Simulation summary

crystal; space group; theory; density of states N(E) averaged over approximately E_F ± 0.2 eV [states/eV per atom]
Ba4AsS3; Pm-3m; vdW-DF-cx; 0.528